r2SCAN predicts that orthorhombic PtZnCuO₄ (Imma) (T = 300 K) has a third-order force as a percentage of the second-order force for classical thermal displacements of 15, a Γ_4ph as a percentage of Γ_total for heat-carrying phonons of 5 and a wave-like tunneling share of κ_L in percent of 1.

r2SCAN+U gives LiCrP2O7 (P21) (at 300 K) a third-order force as a percentage of the second-order force for classical thermal displacements of 13, a Γ_4ph as a percentage of Γ_total for heat-carrying phonons of 13 and a wave-like tunneling share of κ_L in percent of 6.

r2SCAN gives triclinic La₃BO₃S₃ (P-1) (T = 600 K) a third-order force as a percentage of the second-order force for classical thermal displacements of 20, a Γ_4ph as a percentage of Γ_total for heat-carrying phonons of 17 and a wave-like tunneling share of κ_L in percent of 24.

r2SCAN+U gives BiMnInO6 (P-31c) (at 600 K) a third-order force as a percentage of the second-order force for classical thermal displacements of 20, a Γ_4ph as a percentage of Γ_total for heat-carrying phonons of 7 and a wave-like tunneling share of κ_L in percent of 8.